DFT results

Compound	Space group	Case	Functional	Result
Hf2CrSi2	C2/m, monoclinic	spins alternating (010) planes	DFT (r2SCAN)	theoretical density 9.476 g/cm3; mean nearest-neighbor separation 2.506 Å
ordered Ta0.5Nb0.5B2	Immm, orthorhombic	-	DFT (r2SCAN)	volume 9.2 A^3/atom
GdAlH6	R-3m	on the lattice of PrAlH6	TASK	largest local spin magnetic moment μ_spin 6.758 μB
LaPt12B6	R-3m, rhombohedral	on the lattice of LaCo12B6	DFT (r2SCAN)	electronic density of states near the Fermi level (within about 0.4 eV) 0.332 states/eV per atom
Pb3Ge5Se2Te6	Cm	-1% uniaxial strain along [100]	DFT (PBEsol)	calculated band gap Eg 0.23 eV
γ-trisilicon tetranitride	-	-	revTPSS	median optical transition energy 10.18 eV
PbZnSbF	P4/nmm	-	OFR2	electronic density of states near the Fermi level (within about 0.2 eV) 0.161 states/eV per atom
HfRh5	Cmmm, orthorhombic	-	PET-OMat-S (machine-learned potential)	volume 15.0 A^3/atom